Computed values

r2SCAN+rVV10 predicts that BiPd3Te3 in P3m1 has a magnetic moment of 0.00 μB/atom.